DFT results

crystal	symmetry	system	theory	volume in the local-density approximation [Å3/atom]	LDA formation energy [eV per atom]
tetragonal Tc$_2$Al	I4/mmm	compare: elements	DFT-LDA	13.50	-0.408